Calculated properties

DFT-PBEsol gives Ru incorporated on the Ta sublattice (6-fold site) in LiSrHTa2O7 (Ama2) (with 12.5% ruthenium) a calculated gap between filled and empty levels of 0.312 eV.
r2SCAN+rVV10 gives Bi substituting for Mn in quadruple perovskite CaCu3Mn4O12 (Im-3) (1 in 8) (remark: doubtful: the moment doesn't fit the electron count, so bands are partly filled on this k-mesh) a calculated gap between filled and empty levels of 0.000 eV.
DFT-HSE06 gives As substituting for O (site 4 of 5) in Sr2Ta2O7 (Cmcm) (1 in 28) a calculated gap between filled and empty levels of 1.563 eV, a net spin moment of the cell of 1 μB and a largest spin moment on one atom of 0.459 μB.
r2SCAN+D3(BJ)+SOC predicts that Ga6NP3As2 (P1) has a calculated gap between filled and empty levels of 0.000 eV.
WC predicts that neutral interstitial H in CdHg3ZnS5 (cadmium mercury zinc sulfide) (Cm) (30-atom simulation cell) has a calculated gap between filled and empty levels of 0.000 eV.
DFT-r2SCAN gives a neutral P vacancy (site 4 of 4) in B3P2Sb (P3m1) (48-atom cell) (remark: doubtful: the cell, or its vacuum, may be too small for this result) a calculated gap between filled and empty levels of 0.154 eV.
MS-B86bl gives S incorporated on the O sublattice (next to 1 Bi and 2 Ga) in GaBiO4 (gallium bismuth oxide) (Cmmm) (site fraction 1/16) (remark: doubtful: the k-points may have missed a band edge, or a crossing of bands) a calculated gap between filled and empty levels of 0.040 eV.
DFT-HSE06 predicts that a neutral vacant Nb site in half-Heusler NbIrGe (24-atom simulation cell) has a calculated gap between filled and empty levels of 0.000 eV.
DFT-HSE06 predicts that a neutral N interstitial in Sc2GaAl2N5 (scandium gallium aluminum nitride) (Imm2) (50-atom simulation cell) has a calculated gap between filled and empty levels of 1.918 eV, a net spin moment of the cell of 1 μB and a largest spin moment on one atom of 0.212 μB.
DFT-PBEsol gives neutral antisite Te on the S sublattice (next to 4 Cd) in Cd3ZnS3Te (P3m1) (32-atom simulation cell) a calculated gap between filled and empty levels of 0.000 eV.
BEEF-vdW gives a neutral vacant Sr site (9-fold site) in Sr3Mn2O7 (strontium manganese oxide) (I4/mmm) (48-atom simulation cell) (remark: not the ground state) a calculated gap between filled and empty levels of 0.000 eV.
rVV10 predicts that vanadium incorporated on the Hf sublattice in HfCl2Br2 (P2/c) (site fraction 1/6) has a calculated gap between filled and empty levels of 0.296 eV.
DFT (LDA) gives Cu2Ga2Se3Te (C2) a calculated gap between filled and empty levels of 0.022 eV.
DFT-HSE06 gives Nb incorporated on the Hf sublattice in Hf2C (hafnium carbide) (Fd-3m) (site fraction 1/32) a calculated gap between filled and empty levels of 0.000 eV.
r2SCAN+SOC predicts that Mg incorporated on the Li sublattice (7-fold site) in Li3CeSb2 (lithium cerium antimonide) (P-3m1) (site fraction 1/27) (remark: doubtful: the moment doesn't fit the electron count, so bands are partly filled on this k-mesh) has a calculated gap between filled and empty levels of 0.000 eV.
DD-r2SCANH predicts that neutral interstitial Cu in Sr4PbO5 (strontium lead oxide) (I4) (30-atom simulation cell) has a calculated gap between filled and empty levels of 1.985 eV, a net spin moment of the cell of 1 μB and a largest spin moment on one atom of 0.263 μB.
DFT (LDA) predicts that P incorporated on the Se sublattice (site 4 of 5) in Hf4S3Se5 (P3m1) (site fraction 1/20) (remark: doubtful: the moment doesn't fit the electron count, so bands are partly filled on this k-mesh) has a calculated gap between filled and empty levels of 0.000 eV.
DFT-PBEsol predicts that Y5ScN6 (yttrium scandium nitride) (C2/m) has a calculated gap between filled and empty levels of 0.031 eV.
DFT-r2SCAN gives neutral antisite Sn on the Ga sublattice in ZnGa2SnO6 (zinc gallium tin oxide) (P-3m1) (40-atom simulation cell) a calculated gap between filled and empty levels of 0.000 eV.
DFT (LDA) gives Au incorporated on the Cd sublattice in KNaCdSnS4 (I-4) (site fraction 1/4) a calculated gap between filled and empty levels of 0.144 eV.
MS-B86bl gives a neutral vacant Ta site in barium iron tantalate (Fm-3m) (40-atom simulation cell) (remark: not the ground state) a calculated gap between filled and empty levels of 0.000 eV.
TPSS gives trititanium aluminide (P63/mmc) a calculated gap between filled and empty levels of 0.000 eV.
DFT-PBEsol gives S substituting for Sb in CaZnSbH (R3m) (1 in 8) a calculated gap between filled and empty levels of 0.000 eV.
DSH predicts that N incorporated on the P sublattice (site 7 of 7) in In5Al3P7Sb (Pm) (site fraction 1/14) has a calculated gap between filled and empty levels of 0.192 eV.